low-density amorphous structure of InGaZnO$_{4}$ at 4.75 grams per cubic centimetre, O atom (bonded to 1 In, 1 Ga and 1 Zn; 2.64 Å from the defect) at an O vacancy (charge 0; the missing O was bonded to 2 In, 1 Ga and 1 Zn; nearest metals Ga at 2.0 Å, Zn at 2.5 Å, In at 2.6 Å, In at 2.9 Å and Zn at 3.3 Å) by r2SCAN (remark: such values missed their lab check; a learned potential made the glass) → ¹⁷O NMR quadrupolar coupling parameter C_Q 5.21 MHz, quadrupolar asymmetry 0.55